Calculated properties

With r2SCAN ΔSCF on r2SCAN+rVV10 geometries, we obtain for an I atom (bonded to Si; one of 3 alike) of intact adsorbed SiI4 on bare Si(100), with buckled dimers (p(2×2)) (coverage 0.85 per nm²) (remark: not checked against measurements; at best metastable, as a reacted form is lower) an I 3d5/2 binding-energy shift excluding final-state relaxation, relative to I bound to Si in gaseous SiI4 of 0.69 eV.